Calculated properties

| crystal | space group | system | theory | remark | result |
|---|---|---|---|---|---|
| gas-phase silylation reaction InCl3 + Si2Cl6 → In(SiCl3)Cl2 + SiCl4 | - | - | transition-state theory with Eckart tunneling on ωB97M-V//ωB97X-D3(BJ) | not checked against measurements | log10 k at 100 °C (high-pressure limit, k in cm³ molecule⁻¹ s⁻¹) -34.5; log10 k at 200 °C (high-pressure limit, k in cm³ molecule⁻¹ s⁻¹) -30.5; log10 k at 300 °C (high-pressure limit, k in cm³ molecule⁻¹ s⁻¹) -27.9; log10 k at 400 °C (high-pressure limit, k in cm³ molecule⁻¹ s⁻¹) -26.0 |
| hydroxylated anatase TiO2(001) with 4.7 terminal OH/nm² | - | reaction O-H* + ZrCp(NMe2)3 → O-Zr(C5H5)(NMe2)2* + HNMe2 (first ligand exchange), A = 1.28 nm² per surface cell | r²SCAN+rVV10 | this method missed its lab check on barriers; no saddle was found; the barrier from the intact adsorbed state is unknown | energy barrier measured from the start of the path 0.00 eV; overall energy barrier including desorption (largest rise from any state to a later one) 0.31 eV |
| C_O with added F near the a-Al2O3/a-InGaZnO4 interface | - | 1.2 Å from interface 1 on the amorphous InGaZnO4 side | HSE | one site in one model; one charge is only metastable; includes a wider rearrangement of the stack; an unsure charge correction; its depth differs with its charge; this method missed its lab check | +5/+4 trap level above the valence band edge of amorphous InGaZnO4 5.17 eV |
| dissociation of adsorbed Al(CH3CH(CH2)CH3)3Cl into adsorbed Al(CH3CH(CH2)CH3)3 and Cl on Al-terminated RuAl(100) | - | - | r²SCAN+rVV10//rev-vdW-DF2 | this method puts whole depositions too far uphill | Δ_rE for separately adsorbed species -0.10 eV |
| amorphous SiO2 with 4.1 OH per nm² | - | band of the Si-O stretch of OH bonded to Si (mixed with the symmetric Si-O stretch of OH bonded to Si; motion of the slab's own bonds; the 3rd highest in wavenumber of 3 such; one mode per cell) at the reacting site after the step O-H* + SiMe3Cl → O-SiMe3* + HCl, 1.5 nm² cell | r²SCAN+rVV10 | not checked against measurements; one small patch, and a learned potential made the glass; the product may have lower forms | IR intensity per cell with the field normal to the surface 23 km/mol |
| pristine (111) facet of Pd | - | ordered monolayer of the amine C12H27N (R-NH2 → RNH2*, R = dodecyl), Γ = 5.09 molecules nm⁻², 1/cell | BEEF-vdW on rev-vdW-DF2 geometries | this kind of calculation missed its lab check; r2SCAN+rVV10's magnetism here may be an artefact; such changes were mostly too negative | work function shift ΔΦ on coating -3.13 eV |
| alpha-Al2O3 | R-3c | Mo on Al's site, charge +2, spin 1/2, about C1 symmetry, nucleus: Al with 6 O at 1.85 to 1.98 Å, 3.57 Å from the atom with the most spin | r²SCAN on HSE06 geometries | - | ²⁷Al C_Q -1.62 MHz; net spin within the atom's Voronoi cell 0.003 electrons |
| the reaction Hf(N(CH3)2)2(NH3)(Cp)* → Hf(HN(CH3)2)(N(CH3)2)(NH2)(Cp)* on Hf/N-terminated HfN(100) | - | - | r²SCAN+rVV10//rev-vdW-DF2 | this method puts whole depositions too far uphill | Δ_rE for separately adsorbed species -0.71 eV |
| monoclinic HfO2 | P21/c | Sc on Hf's site next to Ta on Hf's site, charge -1, spin 1/2, about C1 symmetry, nucleus: Ta with 7 O at 2.01 to 2.24 Å, part of the defect and with the most spin | HSE | transition-metal guests' couplings missed their lab check; much of the isotropic part may be the PAW potential's error; the PAW potential made test molecules' isotropic parts too large; the orbital term is left out, and may be large; the isotropic part lacks core polarization; in a test radical the isotropic part was over 25% off the all-electron value | tantalum-181 hyperfine A-tensor principal value closest to zero -332 MHz; principal ¹⁸¹Ta HFCC (second largest in magnitude) -449 MHz; largest-magnitude principal value of A(¹⁸¹Ta) -603 MHz |
| amorphous ternary oxide containing indium and gallium in a mole ratio of 1 to 5 | - | Ga atom (bonded to 5 O; 3.29 Å from the defect) at an O vacancy holding two H (charge 0; as two H on metals; the missing O was bonded to 3 Ga; nearest metals Ga at 1.9 Å, Ga at 1.9 Å, Ga at 2.1 Å, Ga at 3.1 Å and Ga at 3.6 Å) | r²SCAN | not checked against measurements; a learned potential made the glass; with the core hole its sign may differ | initial-state gallium 1s core-electron binding energy minus its mean value in the film without defects -0.03 eV; change in the atom's initial-state Ga 1s binding energy on introducing the defect 0.02 eV |
| 3C-SiC | F-43m, No. 216 | Si-site Mg, 3C polytype, charge 0, spin 1, about C3v symmetry, nucleus: Mg with 4 C at 2.04 to 2.14 Å, part of the defect, 2.13 Å from the atom with the most spin | r²SCAN on HSE06 geometries | - | ²⁵Mg nuclear quadrupole coupling constant -16.1 MHz; net spin within the atom's Voronoi cell 0.095 electrons |
| GaN(0001), with OH on three in four of the top Ga atoms and H2O on the rest | - | surface O atom (bonded to 2 H and Ga; donating 2 H bonds to O; level with the adsorbate-free surface's top heavy atom; one of 2 alike) beside reacted MoF6 (turned into F6MoO (with O from the slab, on Ga)), coverage 0.95 per nm² | r²SCAN+rVV10 | the slab has an unscreened polarization field; the surface is metastable, as it has a lower form; other products may be lower | minimum O–H bond length 1.00 Å; maximum O–H bond length 1.02 Å; internuclear distance of the oxygen-gallium bond 1.92 Å; shortest donated H···O hydrogen-bond length 1.55 Å |
| an antiparallel bilayer of CdI2-type CaBr2 in AbC AcB stacking | - | sites lettered from the bottom, anions in capitals | rev-vdW-DF2 | not checked against measurements | electrostatic potential offset between vacuum plateaus (top minus bottom) -34.3 mV; interlayer shear phonon frequency with the layers treated as rigid 14.9 cm-1; rigid-layer breathing mode frequency 28.7 cm-1; site-averaged interlayer electrostatic potential difference φ_upper − φ_lower -33.0 mV |
| initial complex formed between IrCl(CO)2 and CH3OH in the gas phase before the oxidative-addition step that yields IrH(CH3O)Cl(CO)2 | - | multiplicity: singlet | ωB97X-D3(BJ) | - | relative entropy at 298 K and 1 bar (vs. separated reactants) -163.2 J/(mol K); Hirshfeld charge of the first reactant fragment -0.22 e |
| hydrolysis of the Ge-Ge bond in Ge(GeH3)(OH)2-GeH3 (a cluster model of germanium) in aqueous solution | - | 2 additional explicit water molecules, pure water, direct pathway without an adduct | ωB97M-V/SMD//B3LYP-D4 | this method missed its lab check | ΔG of the reactant complex vs. separated reactants (25 °C) 13.9 kJ/mol; relative Gibbs free energy of transition state 1 at 25 °C (Ge–O bond making, Ge–Ge bond breaking and H transfer, separated reactants = 0) 147.6 kJ/mol; relative Gibbs energy ΔG of the intermediate (bond cleaved, incoming group bound to the central atom, 25 °C, separated reactants as zero) 133.9 kJ/mol; free energy of the product complex with respect to the isolated reactants at 25 °C 5.1 kJ/mol |
| clean β-Ga2O3(010) surface | - | reaction GaCl3(NMe3)* + NMe3(g) → GaCl3(NMe3)2* at a top Ga atom (originally bonded to 3 O), surface area of 1.37 nm² per cell | RPBE//r²SCAN+rVV10 | not checked against measurements; a state may be metastable; the surface is metastable, as it has a lower form | reaction energy for uptake of the ligand 1.18 eV |
| bixbyite In2O3 | - | vacancy-Sn pair (Va_{In}–Sn_{In}), on In bonded to 6 O at 2.18 Å on average and In bonded to 6 O at 2.19 Å on average, magnetization 1 μB per cell at charge +1 and 0 μB per cell at charge 0 | HISS + one-dimensional multiphonon theory with HSE06 coupling | one charge is never the lowest (negative U); the host also self-traps holes; such values missed their lab check badly, and real capture can be far faster | direct multiphonon hole capture cross-section at 300 K, charge state 0 2.3e-16 cm² |
| amorphous ternary oxide containing indium and zinc in a mole ratio of 1 to 3 | - | Zn atom (neighbours O at 1.92, 1.97 and 2.27 Å; H at 1.59 Å; nearest metal Zn at 2.56 Å; 1.59 Å from the defect) at interstitial H (charge -1; as H on metal; nearest metals Zn at 1.6 Å, Zn at 1.7 Å, In at 3.0 Å, Zn at 3.0 Å and In at 3.1 Å) | LAK on r²SCAN geometries | such values missed their lab check; a learned potential made the glass; the structure isn't a minimum in HSE06; usually not the lowest form at this charge | ⁶⁷Zn NQCC (C_Q) 45.0 MHz; EFG asymmetry parameter η 0.70 |
| amorphous ternary oxide containing gallium and zinc in a mole ratio of 2 to 1 | - | O atom (bonded to 2 Ga and 1 Zn at 1.85 to 2.00 Å), pristine, quenched model 3 | LAK on r²SCAN geometries | such values missed their lab check; a learned potential made the glass | ¹⁷O quadrupole coupling constant (C_Q) 4.93 MHz |
| CH3CH2OH adsorbed on Ru(0001) precovered with 11.8 F per nm² | - | 1.02 nm² cell | rev-vdW-DF2 | this method missed its lab check on clean surfaces | energy of adsorption (negative = exothermic) -1.56 eV; adsorption energy relative to that on the clean surface (positive = destabilized) -0.73 eV |
| amorphous In-Ga-Zn oxide (In:Ga:Zn = 1:3:2) | - | O atom (bonded to 1 In, 2 Ga and 1 Zn; 2.93 Å from the defect) at an O vacancy with one H 3.6 Å away (charge -1; as H on metal; the missing O was bonded to 1 Ga and 3 Zn; the metals nearest to the vacant site are Zn at 1.2 Å, Ga at 1.6 Å, Zn at 2.4 Å, Ga at 3.0 Å and Ga at 3.5 Å) | HSE06 on r²SCAN geometries | such values missed their lab check; a learned potential made the glass; metals trap two of the electrons, and in HSE06 such forms are almost never as stable as charge +1 | ¹⁷O quadrupole coupling constant (C_Q) -2.50 MHz |
| substitutional Pd at the Nb site 1.2 Å below the Si-terminated NbSi2(10-12) surface | - | - | rev-vdW-DF2 | - | height of the palladium atom over the uppermost atoms of the pristine surface -1.41 Å; off-site relaxation distance of palladium 0.26 Å; Pd–Si NN distance 2.48 Å; Pd–Nb NN distance 3.03 Å; q_Bader(Pd) -0.68 e; largest shift in a host atom's position 0.50 Å |
| a Ga vacancy near the interface of HfO2 on GaN(0001) | - | 0.9 Å into the GaN from interface 1, the Ga face, (0001), of GaN against HfO2, at a site bonded to 3 N + 1 O | TASK | one site in one model; the defect moves or rebonds away from this site; includes a wider rearrangement of the stack; not converged with the cell's size; the same calculation in HSE06 missed its lab check | effective Hubbard correlation energy U of the defect at charge +3 1.48 eV; effective Hubbard correlation energy U of the defect at charge +2 -0.39 eV; effective Hubbard correlation energy U of the defect at charge +1 1.00 eV; effective Hubbard correlation energy U of the defect at charge 0 -1.82 eV |
| Y-substituted AlN (P63mc, Al-site dopant fraction 2.78%, dopant concentration 1.3×10²¹ cm⁻³) | - | regularly spaced neutral dopants, constrained to the pristine r2SCAN cell, no SO coupling | TASK on r²SCAN geometries | the same calculation in HSE06 missed its lab check; other states lie between the host-like edges | calculated doping-induced change in the separation of the host-like conduction and valence band edges 0.005 eV |
| reaction SiH3N(CH3)2* → N(CH3)2* + SiH3* on Ni-terminated δ-Ni2Si(100) (axes b < a < c) precovered with 22.9 Ni per nm² | - | in-plane cell area 1.05 nm² | harmonic transition-state theory on optB88-vdW//rev-vdW-DF2 | the same calculation in rev-vdW-DF2 missed its lab check on clean surfaces' barriers; may be too fast, as any rise to the separated fragments isn't counted | log₁₀ of the surface reaction probability per collision from the gas phase at 300 °C 0.0 |
| A-type La2O3 | - | Zr-Y pair (Zr_{La}–Y_{La}), charge 0, spin 1/2, about Cs symmetry, nucleus: La with 7 O at 2.37 to 2.97 Å, 3.62 Å from the atom with the most spin, mean of 2 alike | HSE | this charge is never the stable one; the isotropic part lacks core polarization | smallest-magnitude principal value of the ¹³⁹La hyperfine tensor -4.27 MHz; principal ¹³⁹La hyperfine coupling of second-largest magnitude -14.1 MHz; largest-magnitude principal value of the ¹³⁹La hyperfine tensor -15.9 MHz |
| oxygen-vacancy–fluorine complex near the interface of an amorphous La2O3 film on amorphous SiO2 | - | 0.3 Å from interface 1 on the amorphous SiO2 side | HISS | one site in one model; a metastable level in HSE06; the glass itself may hold the carrier; the same calculation in HSE06 missed its lab check | +1/0 trap level above the valence band edge of amorphous La2O3 5.10 eV |
| clean cubic TaN(100) in a distorted geometry | - | surface Ta atom (bonded to 5 N, and to O of the adsorbate; 0.5 Å below the adsorbate-free surface's top heavy atom) beside reacted SOCl2 (split into OS (on Ta) and 2 × Cl (on Ta)), adsorption density 0.65 nm⁻² | r²SCAN on r²SCAN+rVV10 geometries | the thin slab distorts; the surface is metastable, as it has a lower form; other products may be lower | ground-state partial charge on Ta from Bader analysis 2.14 e; net Bader charge of the core-ionized tantalum atom, core-hole charge included 1.67 e |
| amorphous mixed oxide of indium, gallium and zinc in the atomic proportions 1:1:2 | - | O atom (bonded to 2 In and 2 Zn; 3.61 Å from the defect) at interstitial H (charge -1; as a hydroxyl; nearest metals Zn at 2.4 Å, Zn at 2.4 Å, Zn at 2.5 Å, Zn at 2.8 Å and In at 2.9 Å) | HSE06 on r²SCAN geometries | such values missed their lab check; a learned potential made the glass; it may ionize in a larger cell; metals trap two of the electrons, and in HSE06 such forms are almost never as stable as charge +1; includes a lasting rearrangement of the glass | ¹⁷O quadrupole coupling constant (C_Q) -2.52 MHz |
| gaseous Ge(iPr)Cl3 | - | name: trichloro(isopropyl)germane | G0W0@ωB97X-D3(BJ)//ωB97X-D3(BJ) | - | binding energy of occupied level 1 counted down from the HOMO, degenerate levels counted once 11.0 eV; binding energy of occupied level 2 counted down from the HOMO, degenerate levels counted once 11.8 eV; binding energy of occupied level 3 counted down from the HOMO, degenerate levels counted once 12.4 eV; binding energy of occupied level 4 counted down from the HOMO, degenerate levels counted once 12.9 eV; binding energy of occupied level 5 counted down from the HOMO, degenerate levels counted once 13.0 eV; binding energy of occupied level 6 counted down from the HOMO, degenerate levels counted once 13.1 eV |
| amorphous mixed oxide of indium, gallium and zinc in the atomic proportions 1:2:1 | - | Zn atom (bonded to 5 O at 1.93 to 2.15 Å), pristine, quenched model 6 | LAK on r²SCAN geometries | such values missed their lab check; a learned potential made the glass | ⁶⁷Zn NQCC (C_Q) 24.3 MHz |
| pristine (111) facet of Ni | - | ordered monolayer of the carboxylic acid C11H5F17O2 (R-COOH → RCOO* + ½ H2, R = 1H,1H,2H,2H-perfluorodecyl) | BEEF-vdW on rev-vdW-DF2 geometries | not checked against measurements; a small difference, which magnifies errors | ΔE_rxn per additional molecule for a coverage change from 2.40 to 2.75 nm⁻² (exothermic if negative) -1.5 eV; ΔE_rxn per additional molecule for a coverage change from 2.75 to 3.21 nm⁻² (exothermic if negative) -2.0 eV |